crystal  space group  system  functional  E_vac − E_F [eV]
orthorhombic YCoSi2  Immm, No. 71  (013)-oriented surface, no spin  DFT (r2SCAN)  3.58